First-principles data

hcp cobalt, substitutional Ni (Ni_Co) by DFT-PBEsol -> local moment on the solute 0.7 μB, change in the total moment from the defect -0.7 μB